First-principles data

Within r2SCAN, monoclinic HfPd2Zn2 (C2/c) is found to have a ρλ product along the least favorable axis of 26.1 ×10⁻¹⁶ Ω m².

tetragonal SrPd4Pt2 (I4/mmm) was studied in r2SCAN, where its ρλ product along the least favorable axis equals 10.7 ×10⁻¹⁶ Ω m².

Within r2SCAN, Mg3Zn2In (P4/mmm) is found to have a ρλ product along the least favorable axis of 9.43 ×10⁻¹⁶ Ω m².

Within r2SCAN, tetragonal ZrNb4Mn5 (P4/mmm) is found to have a ρλ product along the least favorable axis of 54.2 ×10⁻¹⁶ Ω m² and a degree of transport spin polarisation of -6 %.

tetragonal CrRu2Ir (P4/mmm) was studied in r2SCAN, where its ρλ product along the least favorable axis equals 5.35 ×10⁻¹⁶ Ω m² and its degree of transport spin polarisation equals 16 %.

Within r2SCAN, Ba3In2Ge2 (Immm) is found to have a ρλ product along the least favorable axis of 509 ×10⁻¹⁶ Ω m².

Within r2SCAN, Mg2Rh4AlSi (P4/mmm) is found to have a ρλ product along the least favorable axis of 20.6 ×10⁻¹⁶ Ω m².

Within r2SCAN, Y2Pt6B (R-3m) is found to have a ρλ product along the least favorable axis of 30.5 ×10⁻¹⁶ Ω m².